Within PET-MAD-S 1.6 (machine-learned potential), HgCd6Se5Te2 (R3m) is found to have a lowest optical phonon at the zone centre (negative if imaginary) of 16.47 cm⁻¹.